First-principles data

[HISS] CaAg4ZnGa2 in R-3m, (10-10) surface, 6.4 Å film: WF = 3.7 eV
[r²SCAN+rVV10] tetragonal Co2ZnAl3 in P4/mmm: volume per atom = 12 Å^3/atom
[BEEF-vdW] monoclinic PtSbAs in P21/c: DOS within ~0.4 eV of E_F = 0.227 states/eV per atom
[r²SCAN+D3(BJ)-ATM] Ti2ZnN in P63/mmc: DOS within ~0.4 eV of E_F = 0.495 states/eV per atom
[r2SCAN] Pd2AuCu2, (001) thin film, approximately 9 Å in thickness, {110}-oriented with respect to the parent tetragonal axes: DOS within ~0.2 eV of E_F = 0.385 states/eV per atom
[r2SCAN] VMoNbS6, neutral vacant S site (Va_S) (next to 1 Mo and 2 Nb) in a sheet, 27-atom host supercell, chemical potentials taken from the elemental phases: formation energy E_f = 2.9 eV
[r²SCAN+SOC] MgYPd2 in P4/mmm: DOS within ~0.4 eV of E_F = 0.393 states/eV per atom
[r2SCAN] tetragonal LaNiGeN(100) in P4/nmm, thickness t = 3.8 Å: DOS within ~0.2 eV of E_F = 0.204 states/eV per atom
[r2SCAN] monoclinic Mo3Al8 in C2/m: unit-cell edge length a = 9.174 Å, b = 3.633 Å, cell parameter along the c axis = 10.03 Å
[r2SCAN] monoclinic YPdGe2 in C2/m, Ni substitutional on Pd (Ni_Pd), on 1 of 8 sublattice sites (remark: doubtful: the cells may differ in a second way, such as a distortion that only some of them made, so their differences needn't come from the stated change): unit-cell edge length a = 16.84 Å, b = 8.697 Å, cell parameter along the c axis = 4.307 Å, relative change in mean atomic volume = -1.290 %
[HSE06] triclinic Y3CuAl3 in P-1, Ga substitutional on Al (Ga_Al) (next to 2 Al), on 1 of 12 sublattice sites: substitution energy = -0.6 eV
[PBEsol] monoclinic NaLiScSbS4 in P2/m: average electron effective mass = 0.75 mₑ
[SOGGA] monoclinic calcium tungsten oxide in C2/c, Hf substitutional on Ca (Hf_Ca), on 1 of 4 sublattice sites (remark: doubtful: the moment doesn't fit the electron count, so bands are partly filled on this k-mesh): total spin moment m_s of the cell = 0.887 μB, max. atomic spin moment m_s = 0.613 μB
[HSE06] orthorhombic MgCd2SSe2 in Immm, neutral vacant Cd site (Va_Cd), supercell of 30 atoms: theoretical maximum gap around the Fermi energy = 1.369 eV, theoretical energy separation between the highest filled and lowest empty states = 0.000 eV
[r2SCAN] tetragonal Fe2Ir2Mn2AlGa in P-4m2: DOS within ~0.4 eV of E_F = 0.661 states/eV per atom, spin polarization near E_F = -49.90 %, max. atomic spin moment m_s = 3.646 μB, orbital magnetic moment μ_L of the most magnetic species = 0.049 μB, enthalpy of mixing ΔH_mix from the F-43m end members FeIrMnGa and FeIrMnAl = -2.449 meV per atom
[PBEsol] NiTa2O6 in P42/mnm, (001) surface, 4.5 Å film: theoretical energy band gap = 0.2 eV
[PBEsol] cubic MgLaRh4 in F-43m, neutral Mg antisite on the La site (Mg_La), 24-atom host supercell, chemical potentials taken from the elemental phases: formation energy E_f = 1.3 eV
[PBEsol] tetragonal TiW2CrN2(110) in P4mm, thickness t = 4.2 Å: DOS within ~0.2 eV of E_F = 0.773 states/eV per atom
[PBEsol] clinopyroxene CaFeGe2O6(001), thickness t = 7.8 Å: magnetization M = 0.4 μB/atom
[HSE06] matlockite-type BaFCl(100), thickness t = 10.9 Å: theoretical energy band gap = 6.0 eV
[HSE06] Nb3B4 in Immm, (100) surface, 6.3 Å film: WF = 4.1 eV [observed: Nb3B4 (Immm): work function 3.89 eV (298 K)]
[HSE06] orthorhombic La3IrAu in Cmcm: DOS within ~0.2 eV of E_F = 0.641 states/eV per atom
[HSE06] monoclinic Sr2ZnO3 in C2/c, Al substitutional on Zn (Al_Zn), on 1 of 4 sublattice sites: substitution energy = -1.7 eV
[MS-B86bl] orthorhombic BaScAgS2Se(110) in Cmcm, thickness t = 3.8 Å (remark: doubtful: it includes the strain energy of another functional's geometry): surface energy = 0.5 J m-2
[HSE06] tetragonal In5NP4 in I-4, As substitutional on P (As_P), on 1 of 16 sublattice sites: theoretical maximum gap around the Fermi energy = 0.868 eV, theoretical energy separation between the highest filled and lowest empty states = 0.868 eV
[HSE06] rhombohedral VHf2TaC4(11-20) in R-3m, thickness t = 6.3 Å: DOS within ~0.2 eV of E_F = 0.242 states/eV per atom
[HSE06] orthorhombic Ta2AlRh5 in Fmm2, near configuration (remark: doubtful: it includes the strain energy of another functional's geometry): binding energy E_b of the defect pair (negative for attraction) = 0.806 eV
[PBEsol] tetragonal In5PAs4(110) in I4/mmm, thickness t = 11.2 Å (remark: doubtful): DOS within ~0.2 eV of E_F = 0.573 states/eV per atom
[HSE06+D3(BJ)] Bi5SbS4Te5 in Cm, sheet, 2 layers: theoretical direct gap E_g,dir = 1.388 eV
[PBEsol] orthorhombic Zr2Zn3Al2Sn in F222: DOS within ~0.4 eV of E_F = 0.258 states/eV per atom
[PET-OMat-S (machine-learned potential)] monoclinic Y3Ga2Ge2 in C2/m: volume per atom = 22 Å^3/atom
[PBEsol] orthorhombic Al5AsTe2Se2 in Immm: E_form = -0.3 eV/atom